First-principles data

Compound & Case & Theory & Remark & Result \\
\hline
amorphous SiO$_2$ with 4.1 OH groups/nm² & C atom (in a molecule with no bond to the surface; bonded to 2 H, N and C) of intact adsorbed (3-aminopropyl)triethoxysilane, coverage 0.69 per nm² & PBEsol ΔSCF on r2SCAN+rVV10 geometries & its lab check passed, but had no case like this; one small patch, and a learned potential made the glass; the surface is metastable, as it has a lower form & core-level C 1s binding energy (from the vacuum level of the adsorbate-free surface, calibrated to one measured line) 291.36 eV \\
bare Ru(0001) & C atom (bonded to O, and to Ru of the surface) of intact adsorbed CO, coverage 0.99 per nm² & RPBE ΔSCF on r2SCAN+rVV10 geometries & - & core-level C 1s binding energy (from the Fermi level, calibrated to one measured line) 285.44 eV \\
surface-hydroxylated m-HfO$_2$($\bar{1}$11) (2.3 OH_t and 2.3 OH_br per nm²) & C atom (in C2H7HfNO; bonded to 3 H and N; one of 2 alike) of the adsorbed product of the step (O)2Hf(NMe2)2* + H2O → (O)2Hf(NMe2)(OH)* + HNMe2 (earlier: Hf(NMe2)4 binds at O-H and loses NMe2 as HNMe2, then the grafted group loses NMe2 as HNMe2 to another O-H), coverage 0.76 per nm² & PBEsol ΔSCF on r2SCAN+rVV10 geometries & its lab check passed, but had no case like this; the product may have lower forms & core-level C 1s binding energy (from the vacuum level of the adsorbate-free surface, calibrated to one measured line) 290.46 eV \\